First-principles data

[r2SCAN meta-GGA] tetragonal AlCo4Fe3 (P4/mmm, no. 123): proportion of the positive part of the thermal expansion coefficient α at 300 K cancelled by phonons with Grüneisen parameter γ < 0, from the r2SCAN functional = 0.00 %, r2SCAN full-QHA average linear CTE at 300 K = 8.8 ×10⁻⁶ K⁻¹
[r2SCAN meta-GGA] orthorhombic Rh5BaP2 (Immm, no. 71): proportion of the positive part of the thermal expansion coefficient α at 300 K cancelled by phonons with Grüneisen parameter γ < 0, from the r2SCAN functional = 0.00 %, r2SCAN full-QHA average linear CTE at 300 K = 11.8 ×10⁻⁶ K⁻¹, thermal mismatch stress per kelvin on silicon (r2SCAN thermal expansion) = 1.97 MPa/K